GGA-PBE gives trigonal Mo2 S8 V1 W1 (P3m1) a mean density of states in a window of roughly ±0.4 eV centred on EF of 0.144 states/eV per atom, a spin polarization around the Fermi energy of -26.35 % and a maximum site-projected spin moment of 1.018 μ_B.
r2SCAN meta-GGA gives trigonal C1 Mo4 N3 Ti8 (P-3m1) (external pressure of 12 GPa) a mean density of states in a window of roughly ±0.4 eV centred on EF of 0.782 states/eV per atom.
optB88-vdW gives Sn3C2Ge (P63mc) (-1.5% biaxial strain in the (0001) plane) a mean density of states in a window of roughly ±0.4 eV centred on EF of 0.231 states/eV per atom.
vdW-DF2 gives CoAs (Cmc21) a mean density of states in a window of roughly ±0.4 eV centred on EF of 0.909 states/eV per atom.
GGA-PBEsol gives trigonal Co1 O6 Zn5 (P3m1) ((0001) biaxial strain, ε∥ = +2%, ε⊥ = 0) (remark: doubtful) a mean density of states in a window of roughly ±0.4 eV centred on EF of 0.181 states/eV per atom and a spin polarization around the Fermi energy of -85.51 %.
r2SCAN meta-GGA gives trigonal Te3 Ti2 (P-31c) (+1.6% uniaxial deformation along [0001]) a mean density of states in a window of roughly ±0.4 eV centred on EF of 0.754 states/eV per atom, a total energy per atom referenced to zero strain of 1.285 meV/atom and a uniaxial tensile stress (negative in compression) of 1.102 GPa.
GGA-PBEsol predicts that orthorhombic Mo3 S8 Sn1 (Pmm2) (remark: doubtful: the average over energy may be far from the value at the Fermi level itself, and can even change the other way) has a mean density of states in a window of roughly ±0.4 eV centred on EF of 0.224 states/eV per atom.
RPBE predicts that orthorhombic Co1 Ni3 Si8 (Pmmm) (remark: doubtful) has a mean density of states in a window of roughly ±0.4 eV centred on EF of 0.186 states/eV per atom.
r2SCAN meta-GGA gives tetragonal O6 Ru1 Sr2 Zr1 (P4/mbm) (+2% strain along [110], no Poisson relaxation) a mean density of states in a window of roughly ±0.4 eV centred on EF of 0.375 states/eV per atom.
r2SCAN+rVV10 predicts that MgRuO3 (Pnma) has a mean density of states in a window of roughly ±0.4 eV centred on EF of 0.355 states/eV per atom, a spin polarization around the Fermi energy of -79.64 % and a maximum site-projected spin moment of 1.470 μ_B.
DFT-LDA gives trigonal ordered NbW0.5Mo0.5S4 (P3m1) ((0001) plane strained biaxially by +1%) (remark: doubtful) a mean density of states in a window of roughly ±0.4 eV centred on EF of 0.356 states/eV per atom.
r2SCAN meta-GGA predicts that monoclinic N7 W3 Zr4 (C2/m) has a mean density of states in a window of roughly ±0.4 eV centred on EF of 0.235 states/eV per atom.
GGA-PBE gives hexagonal Al6 Ba1 Hf1 Ni4 (P6/mmm) a mean density of states in a window of roughly ±0.4 eV centred on EF of 0.589 states/eV per atom.
DFT-LDA predicts that SbB7N8 (Imm2) (on the lattice of AlB7N8) has a mean density of states in a window of roughly ±0.4 eV centred on EF of 0.161 states/eV per atom.
GGA-PBEsol predicts that rhombohedral Mo1 N3 W2 (R32) (R32 atomic arrangement with 42% mixed pairs) has a mean density of states in a window of roughly ±0.4 eV centred on EF of 0.531 states/eV per atom and a configurational energy relative to the ordered R32 structure containing 67% unlike pairs of -2.409 meV/atom.
GGA-PBEsol predicts that orthorhombic Co2 Ni3 Si10 (Immm) (+3% uniaxial deformation along [100]) (remark: doubtful: the average over energy may be far from the value at the Fermi level itself, and can even change the other way) has a mean density of states in a window of roughly ±0.4 eV centred on EF of 0.183 states/eV per atom.